Calculated properties

Gallium-site gold (Au_Ga) in zinc-blende gallium phosphide (charge -1, spin 1/2, about Cs symmetry, nucleus: Ga with 4 P at 2.35 to 2.38 Å, 5.87 Å from the atom with the most spin, mean of 2 alike) was studied in PBEsol on HSE06 geometries, where its net spin on the atom (in its Voronoi cell) equals 0.019 electrons.
Within HSE06, N-on-O substitutional defect near the amorphous Al2O3/amorphous InGaZnO4 heterointerface (mixed Al/Ga/In coordination (1/1/1), 0.6 Å inside a-InGaZnO4 from interface 2) (remark: one site in one model; includes a wider rearrangement of the stack; not converged with the cell's size; an unsure charge correction; this method missed its lab check) is found to have an effective correlation energy U (charge +2) of -0.86 eV and an effective correlation energy U (charge +1) of 1.38 eV.
Within HSE06 on r2SCAN geometries, a Ga atom (bonded to 4 O at 1.81 to 1.88 Å) in non-crystalline In-Ga oxide of metal composition In:Ga = 2:1 (defect-free, melt-quenched sample 7) (remark: such values missed their lab check; a learned potential made the glass) is found to have a quadrupole coupling C_Q of ⁷¹Ga of 14.5 MHz.
Within HSE06, Ca on Ga's site next to Zn on Ga's site in wurtzite GaN in P63mc (in its lowest form at each charge) (remark: the pair may not be bound; not checked against measurements) is found to have a relaxation volume (charge -2, Fermi level at the valence band top) of 13.7 Å³, a relaxation volume (charge -2, Fermi level at the conduction band bottom) of 1.5 Å³, a slope of the formation energy with tensile biaxial strain in the (001) plane (charge -2, Fermi level at the valence band top) of -256 meV/%, a slope of the formation energy with tensile strain under uniaxial stress along [100] (charge -2, Fermi level at the valence band top, minimum over orientations) of -89 meV/% and a slope of the formation energy with tensile strain under uniaxial stress along [100] (charge -2, Fermi level at the valence band top, maximum over orientations) of -83 meV/%.
Within r2SCAN, interstitial manganese (Mn_i) in monoclinic zirconia (most stable configuration on the diffusion path) (remark: a rival form or path lies close; not checked against measurements) is found to have a relaxation volume (charge +2, Fermi level at the valence band top) of 6.6 Å³ and a relaxation volume (charge +2, Fermi level at the conduction band bottom) of 6.9 Å³.
Within r2SCAN, a Zn atom (bonded to 4 O; 2.19 Å from the defect) at an O vacancy (charge 0; the missing O was bonded to 1 In, 1 Ga and 1 Zn; nearest metals In at 1.8 Å, Ga at 2.0 Å, Zn at 2.2 Å, In at 3.3 Å and In at 3.5 Å) in amorphous In-Ga-Zn-O (In:Ga:Zn = 2:3:1) (remark: not checked against measurements; a learned potential made the glass; includes a lasting rearrangement of the glass; with the core hole its sign may differ) is found to have an initial-state Zn 1s binding-energy shift (relative to its element's mean in the defect-free film) of 0.11 eV and an initial-state Zn 1s binding-energy shift (relative to the same atom without the defect) of 0.28 eV.
A Zn atom (bonded to 4 O at 1.91 to 2.11 Å) in non-crystalline Ga-Zn oxide of metal composition Ga:Zn = 2:1 (defect-free, melt-quenched sample 7) was studied in HSE06 on r2SCAN geometries (remark: such values missed their lab check; a learned potential made the glass), where its quadrupole coupling C_Q of ⁶⁷Zn equals 33.8 MHz.
An In atom (bonded to 5 O; 3.78 Å from the defect) at an O vacancy with one H 2.6 Å away (charge -1; as H on metal; the missing O was bonded to 1 In, 1 Ga and 1 Zn; the metals nearest to the vacant site are In at 1.5 Å, Ga at 1.6 Å, Ga at 2.6 Å, Ga at 3.5 Å and Ga at 3.6 Å) in am-InGaZnO4 was studied in r2SCAN (remark: such values missed their lab check, which had only other elements; a learned potential made the glass; the structure isn't a minimum in HSE06; metals trap two of the electrons, and in HSE06 such forms are almost never as stable as charge +1), where its quadrupole coupling C_Q of ¹¹⁵In equals 248 MHz and its field-gradient asymmetry η equals 0.68.
Within r2SCAN ΔSCF, the titanium-magnesium pair (Ti_Si–Mg_Si) in 4H-silicon carbide (4H polytype, charge -2, on the Si site with 4 C at 1.88 to 1.89 Å, atom: Ti with 4 C at 1.91 to 2.04 Å, part of the defect) (remark: such values missed their lab check, which had only other elements) is found to have a core-level Ti 2p binding-energy shift (relative to Ti on Si's site at charge 0) of -1.13 eV, an initial-state part of the Ti 2p shift (relative to Ti on Si's site at charge 0) of -1.16 eV and a final-state (screening) part of the Ti 2p shift (relative to Ti on Si's site at charge 0) of 0.03 eV.
Adsorbed H* on the (111) facet of rhodium (Rh) in #225 (H adsorbed at the close-packed B step (triangular microfacet), coordinated to 2 Rh at its upper edge and 1 at its base, one adsorbate every 8.0 Å along the step, unreconstructed stepped (332) with 12.3 Å wide terraces) was studied in PBEsol, where its height above the unrelaxed step edge equals -0.28 Å, its offset from the unrelaxed step edge towards the lower terrace equals 1.07 Å and its shortest H-Rh distance equals 1.83 Å.
Within r2SCAN, a Zn atom (bonded to 5 O; to 4 O without the defect; 2.75 Å from the defect) at interstitial H (charge +1; as a hydroxyl; nearest metals Zn at 2.4 Å, Zn at 2.5 Å, Ga at 2.6 Å, Zn at 2.7 Å and Ga at 3.4 Å) in non-crystalline Ga-Zn oxide of metal composition Ga:Zn = 1:2 (remark: not checked against measurements; a learned potential made the glass; includes a lasting rearrangement of the glass; without the cell's charged background, about 0.2 eV higher per unit of positive charge; with the core hole its sign may differ) is found to have an initial-state Zn 1s binding-energy shift (relative to its element's mean in the defect-free film) of 0.33 eV and an initial-state Zn 1s binding-energy shift (relative to the same atom without the defect) of 0.28 eV.
Within r2SCAN, titanium-site copper (Cu_Ti) in antiferrodistortive strontium titanate (μ_tot(q = -1) = 2 μB, μ_tot(q = -2) = 1 μB) (remark: depends on the cell's size; may include a distortion of the host itself; this method missed its lab check) is found to have a transition level above valence band (-1/-2) of 1.20 eV and a transition level below conduction band (-1/-2) of 1.11 eV.
An O atom (bonded to 1 In and 3 Zn; 3.53 Å from the defect) at interstitial H (charge -1; as H on metal; nearest metals Zn at 1.6 Å, In at 1.9 Å, Zn at 2.7 Å, Zn at 3.0 Å and Zn at 3.1 Å) in non-crystalline In-Zn oxide of metal composition In:Zn = 1:3 was studied in r2SCAN (remark: such values missed their lab check; a learned potential made the glass; usually not the lowest form at this charge), where its quadrupole coupling C_Q of ¹⁷O equals -1.98 MHz and its field-gradient asymmetry η equals 0.58.
the splitting of surface-bound N2H4 into 2 surface-bound NH2 fragments on ruthenium(0001) with a pre-existing fluorine coverage of 11.8 atoms per nm² (1.02 nm² surface supercell) was studied in optB88-vdW//rev-vdW-DF2 (remark: the same calculation in rev-vdW-DF2 missed its lab check on clean surfaces' barriers), where its activation barrier from the adsorbed reactant equals 1.56 eV, its reverse activation barrier from the separately adsorbed products equals 1.17 eV and its energy of the transition state less that on the clean surface, both relative to the gas equals -0.05 eV.
An O atom (bonded to 1 In and 2 Ga; 2.20 Å from the defect) at interstitial H (charge -1; as a hydroxyl; nearest metals Ga at 2.3 Å, Ga at 2.6 Å, Zn at 2.6 Å, Ga at 2.7 Å and In at 2.9 Å) in amorphous In-Ga-Zn-O (In:Ga:Zn = 3:2:1) was studied in r2SCAN (remark: not checked against measurements; a learned potential made the glass; it may ionize in a larger cell; metals trap two of the electrons, and in HSE06 such forms are almost never as stable as charge +1; without the cell's charged background, about 0.2 eV higher per unit of positive charge; with the core hole its sign may differ), where its initial-state O 1s binding-energy shift (relative to its element's mean in the defect-free film) equals 0.39 eV and its initial-state O 1s binding-energy shift (relative to the same atom without the defect) equals 0.13 eV.
Within PBEsol, the band of the twist of CH2 bonded to two C (mixed with the rock of CH3 bonded to C; one mode per cell) at the reacting site after the step Si-H* + Ru(EtCp)(dmpd) → Si-Ru(EtCp)* + Hdmpd (dmpd = 2,4-dimethylpentadienyl) on Si(100)-(2×1), with one H on each dimer atom (1.2 nm² cell) (remark: not checked against measurements; the product may have lower forms; rough, from few k-points) is found to have an infrared intensity (per cell, summed over both in-plane directions) of 1.6 km/mol.
Within TASK on r2SCAN geometries, GaAlAs2:Si (P-4m2, [Si] = 3.4×10²⁰ cm⁻³, 3.12% of Ga sites) (ordered alloy, neutral dopants in a periodic supercell, undoped r2SCAN lattice parameters, without SOC) (remark: not checked against measurements; the sampled k-points may miss some valleys) is found to have a Fermi level above the conduction band edge (undoped host with as many electrons in jellium) of 0.367 eV.
Within HSE06//r2SCAN+rVV10, the reaction O(surface) + 2 HF(g) → 2 F(surface) + H2O(g) on initially bare, fully dehydroxylated (siloxane-bridged) α-quartz SiO2(0001) after loss of 2.8 O/nm² and uptake of 2 F per O lost (surface unit cell of 1.44 nm²) (remark: not checked against measurements) is found to have a mean reaction energy (from zero up to this coverage) of -1.58 eV and a mean reaction energy (from 1.4 per nm² up to this coverage) of -1.46 eV.
Within HSE06, interstitial Ir in β-Si3N4 in P63/m (charge -2, spin 1/2, about C3h symmetry, nucleus: N with 3 Si at 1.71 to 1.78 Å, 2.98 Å from the atom with the most spin, mean of 6 alike) (remark: this charge is never the stable one) is found to have a principal ¹⁴N hyperfine value (smallest in size) of 4.70 MHz, a principal ¹⁴N hyperfine value (middle in size) of 4.73 MHz, a principal ¹⁴N hyperfine value (largest in size) of 9.93 MHz and a core-polarization part of the isotropic ¹⁴N hyperfine coupling of -1.58 MHz.
Within rev-vdW-DF2, further Br atom added to Mo(321) with an existing Br coverage of 6.3 atoms nm⁻² (1.11 nm² surface supercell) (remark: this method missed its lab check on clean surfaces) is found to have an adsorption energy (negative if bound) of -3.30 eV and a change in adsorption energy from the clean surface (positive if weaker) of 0.94 eV.
vacancy-compensated Ba-doped Hf0.5Zr0.5O2 (monoclinic, P21/c) with 6.25% Ba on cation sites and 3.12% vacancies on O sites (coherent with the (111) plane of the polar phase at 0% biaxial strain, in its own most stable orientation, one SQS supercell (Hf15Zr15Ba2O62)) was studied in LDA (remark: not checked against measurements), where its energy relative to the polar Pca21 film equals 77.1 meV per formula unit.
antipolar o-HfO2 (Pbca) with 6.25% Er cation substitution compensated by 1.56% vacancies on the O sublattice (coherent with the (001) plane of the polar phase at +2% biaxial strain, in its own most stable orientation, one SQS supercell (Hf30Er2O63)) was studied in PBEsol (remark: not checked against measurements), where its energy relative to the polar Pca21 film equals -19.8 meV per formula unit.
Within RPBE on r2SCAN geometries, Re on Ti's site in amorphous Ti47N33O20 (mean over sites) (remark: not checked against measurements; a learned potential made the glass; sites were chosen for an easy hop of the host's atom) is found to have a binding energy to a neighbouring Ti vacancy (positive if they attract) of -0.03 eV.
Al on Si at the coincident-site interface of tetragonal MoSi2 (110) and β Si3N4 (0001) (most stable solute position, Γ = 1/0.53 atoms/nm², 3:1 interface supercell, twisted by 29.9°, Si3N4 lattice strained 3.1% and 2.8%) was studied in r2SCAN (remark: an idealized interface, with no sites tried inside the Si3N4), where its shortest Al-N distance from the solute equals 1.96 Å, its shortest Al-Si distance from the solute equals 2.50 Å, its shortest Al-Mo distance from the solute equals 2.63 Å, its Bader charge of the Al solute equals 2.04 e and its Voronoi volume of the Al solute equals 13.2 Å³.
the aqueous equilibrium [Fe(H2O)6]³⁺ + C4H2O4²⁻ ⇌ [Fe(C4H2O4)(H2O)4]⁺ + 2 H2O (ligand, in any protonation state: maleate) was studied in r2SCAN-D4/SMD//B3LYP-D4 with 12 explicit outer waters (remark: the same calculation in ωB97M-V/SMD missed its lab check; the method's mean absolute error on like measurements is 2.9 log units), where its log10 of the binding constant at 25 °C equals 9.2.
a (100)-cut slab of alpha-PbO2-type GeO2 (Pbcn) with 6 cationic layers and vacuum on both sides (top and bottom surfaces each with 1 HF added per 25 Å², Miller indices of the 4.3 × 5.3 × 4.8 Å cell) was studied in r2SCAN+rVV10 (remark: not checked against measurements), where its spacing between cation layers 1 and 2 (counted from the surface, mean of both faces) equals 2.141 Å, its spacing between cation layers 2 and 3 (counted from the surface, mean of both faces) equals 2.148 Å and its spacing between cation layers 3 and 4 (counted from the surface, mean of both faces) equals 2.155 Å.
The reaction Si-C + H2S → Si-SH + H-C of one molecule with one Si-C bond in hydrogenated amorphous SiC with 42 atomic percent hydrogen (simulated as Si40C44H60) (one reaction site selected for a low transition state, bond length 1.9 Å, 4 C on the attacked Si, 4 Si on the leaving C, angles to that bond at C of 84°, 104° and 136°) was studied in PBE0-D3(BJ) on r2SCAN+rVV10 geometries (remark: the same calculation in r2SCAN+rVV10 missed its lab check on reaction energies; the glass is a bond-switching model), where its reaction energy (from the free gas and the empty glass, negative if favourable) equals 0.43 eV.
Within r2SCAN on r2SCAN+rVV10 geometries, a Hf atom (bonded to 4 N, and to P of the surface) of intact adsorbed Hf(NMe2)4 on clean InP(110) slab (surface coverage 0.68 nm⁻²) is found to have a Bader charge of Hf (ground state) of 2.31 e, a Bader charge of Hf (with the core hole, counting its charge) of 2.25 e and an adsorbate's gain of Bader electrons with the core hole (which overstates the charge transfer) of 0.34.
Within LAK on r2SCAN geometries, Ia-3 In2O3 containing 1.9×10²¹ Ce atoms/cm³ in place of 6.25% of the In atoms (neutral dopant in a periodic supercell, site coordinated by 6 O, undoped r2SCAN lattice parameters, site symmetry 2, without SOC) (remark: not checked against measurements; another form is close in energy, and other methods may prefer it; dopant states pin the Fermi level, so the carrier count is an estimate) is found to have a band velocity relative to the undoped band's (corrected for the array's band folding, conduction band, at the level that 0.5 electrons per dopant would reach) of 0.95, a spectral weight kept by the unfolded band (conduction band, at the level that 0.5 electrons per dopant would reach) of 86 %, a share of the band on Ce (conduction band, at the level that 0.5 electrons per dopant would reach) of 5.8 % and a share of the band on the replaced atom before doping (conduction band, at the level that 0.5 electrons per dopant would reach) of 3.5 %.
Within r2SCAN+rVV10, rutile-structured TiO2 with Ti-site co-substitution of 1 Zn and 1 W per 16-f.u. supercell (lowest-energy configuration found, zero stress, space group Fmm2) (remark: not checked against measurements) is found to have a share of O in the valence band edge of 0.97, a share of Ti in the conduction band edge of 0.94 and a share of O in the conduction band edge of 0.05.
the gas-phase proton-transfer reaction Sn(CH3)3I + HI → Sn(CH3)2I2 + CH4 was studied in PW6B95-D3(BJ)//ωB97X-D3(BJ), where its reaction enthalpy at 298 K equals -136.4 kJ/mol.
The band of the rock of CH3 bonded to N (mixed with the rock of CH3 bonded to C; the lower in wavenumber of 2 such; 4 modes per cell) at the reacting site after the step N-H* + Hf(NEtMe)4 → N-Hf(NEtMe)3* + HNEtMe on AlN(10-10) fully covered with Al–NH2 and N–H groups (one adsorbate per top-layer Al or N) (0.9 nm² supercell) was studied in PBEsol (remark: not checked against measurements; the product may have lower forms), where its infrared intensity (per cell, field normal to the surface) equals 1.1 km/mol.